DFT results

Q: What does LAK on r2SCAN geometries give for BP (F-43m) with O on 6.25% of the P sites (2.7×10²¹ cm⁻³) (periodic array of neutral dopants, at the undoped r2SCAN lattice, site symmetry 3m, no spin-orbit coupling) (remark: not checked against measurements)?
A: The shift of the lowest majority-spin VBM-derived level upon doping is -0.343 eV, the spectral weight of the lowest level of the split valence band edge (majority spin) is 16 %, the doping-induced valence-band-edge shift ΔE_v for the second-lowest split component (majority spin) is -0.250 eV, the spectral weight of the second-lowest-energy component of the split valence band maximum in the majority-spin channel is 58 %, the energy shift on doping of the third-lowest valence-band-edge state, majority spin is 0.534 eV and the spectral weight of the third-lowest VBM-derived level (majority spin) is 12 %.

Task: estimate the DFT (r2SCAN) result for 3C-SiC:Cd (F-43m, [Cd] = 1.5×10²¹ cm⁻³, 3.12% of C sites) (periodic neutral impurities, r2SCAN lattice of the undoped host, spin-orbit coupling neglected) (remark: not checked against measurements; its carriers are neither clearly free nor bound).
Answer: shift of the lowest majority-spin VBM-derived level upon doping -0.279 eV, spectral weight of the lowest level of the split valence band edge (majority spin) 82 %, doping-induced valence-band-edge shift ΔE_v for the second-lowest split component (majority spin) 1.911 eV and spectral weight of the second-lowest-energy component of the split valence band maximum in the majority-spin channel 12 %

Task: estimate the LAK on r2SCAN geometries result for Fd-3m diamond containing 1.4×10²¹ cm⁻³ of substitutional Al (0.781% of all C sites) (periodic neutral impurities, r2SCAN lattice of the undoped host, spin-orbit coupling neglected) (remark: not checked against measurements; its carriers are neither clearly free nor bound; the valence band edge is ill-defined).
Answer: shift of the lowest minority-spin VBM-derived level upon doping -0.501 eV, spectral weight of the lowest sublevel of the split VB edge for minority spin 45 %, shift of the second-lowest minority-spin VBM-derived level upon doping 0.565 eV and spectral weight of the second-lowest-energy component of the split valence band maximum in the minority-spin channel 52 %

Task: estimate the HSE06 on r2SCAN geometries result for V-substituted Ge (Fd-3m, dopant site fraction 3.12%, dopant density 1.4×10²¹ cm⁻³) (periodic neutral impurities, r2SCAN lattice of the undoped host, spin-orbit coupling neglected, conduction band minimum taken at the L point) (remark: not checked against measurements).
Answer: shift of the lowest majority-spin VBM-derived level upon doping -0.340 eV, spectral weight of the lowest level of the split valence band edge (majority spin) 74 %, doping-induced valence-band-edge shift ΔE_v for the second-lowest split component (majority spin) 1.327 eV, spectral weight of the second-lowest-energy component of the split valence band maximum in the majority-spin channel 8 %, energy shift on doping of the third-lowest valence-band-edge state, majority spin 1.902 eV and spectral weight of the third-lowest VBM-derived level (majority spin) 14 %